Calculations on the point defect W_i in wurtzite gallium nitride (P63mc) (charge +4, atom: Ga with 4 N at 1.84 to 2.14 Å, 1 W at 2.42 Å and 3 Ga at 2.59 to 2.70 Å, 2.4 Å from the defect) with r2SCAN ΔSCF (remark: such values missed their lab check, which had only other elements) yield a ΔBE(Ga 2p) vs. defect-free bulk of 2.00 eV, an initial-state contribution to the Ga 2p core-level shift relative to the perfect crystal of 2.34 eV and a screening contribution to the Ga 2p binding-energy shift with respect to the pristine crystal of -0.34 eV.
With RPBE//rev-vdW-DF2, we obtain for the reaction Ru(CF3C(O)CC(CF3)O)* → Ru* + CF3C(O)CC(CF3)O* on Ru(0001) (remark: this method puts whole depositions too far uphill) an energy change of the surface reaction, each species adsorbed on its own of -0.02 eV.